Calculated properties

formula, symmetry, method, result
Ti2ON2, P1, r2SCAN meta-GGA, effective electron mass at 6° to the b* axis 0.83 m_0; effective mass of electrons at an angle of 2° to the crystallographic c axis 0.93 m_0; electron effective mass m_e* at 19° from a 0.99 m_0
Ba2RbCl5, Immm, r²SCAN+rVV10, b-axis electron effective mass 0.67 m_0; electron effective mass m_e* along the a direction 0.75 m_0; m_e* along c 1.0 m_0
PuU2Ba3O9, Cm, r²SCAN+U, electron effective mass m_e* at 21° to [10−1] 1.7 m_0; b-axis electron effective mass 1.7 m_0; electron effective mass m_e* at 2° to [101] 2.5 m_0
Tl2SeHCl, P21/m, r²SCAN+rVV10, m_n* at 16° to the bc-plane normal 0.28 m_0; electron mass transverse to that direction 0.33 m_0
KNa3Ag2P2, Pm, r2SCAN meta-GGA, b-axis electron effective mass 0.15 m_0; electron mass 3° off the ab-plane normal 0.46 m_0; electron effective mass m_e* at 3° from a 0.73 m_0
Ta2Eu4Na2K2O13, C2/c, r2SCAN meta-GGA, m_e* along c 32 m_0
PbU3O8, P-1, r²SCAN+U, electron effective mass m_e* along the a direction 3.4 m_0; electron effective mass m_e* at 2° to [01−1] 38 m_0
NH6AsO4, I-42d, r2SCAN meta-GGA, m_e* in the ab plane 0.52 m_0; m_e* along c 0.53 m_0